{"formula": "amorphous In-Ga-Zn oxide (In:Ga:Zn = 3:1:1)", "case": "H atom (neighbours Zn at 1.73 Å (which has 4 O), In at 1.88 Å (3 O); nearest O at 2.42 and 2.61 Å) at an O vacancy holding two H (charge 0; as two H on metals; the missing O was bonded to 2 In and 1 Ga; nearest metals In at 1.8 Å, Ga at 2.0 Å, In at 2.9 Å, Zn at 3.1 Å and In at 3.3 Å)", "xc": "r²SCAN", "remark": "such values missed their lab check, which had only other elements; a learned potential made the glass; includes a lasting rearrangement of the glass", "²H QCC (C_Q) [MHz]": 0.051, "η_Q": 0.42}